First-principles data

r2SCAN+U run on brannerite-type ThTi2O6 finished: calculated bandgap = 3.60 eV
DFT-HSE06 run on CaMgS2 (space group R-3m) finished: calculated bandgap = 3.76 eV